First-principles data

Calculations on CuMn2V3(PO4)6 [P1] with HSE06 yield a theoretical E_g of 2.38 eV.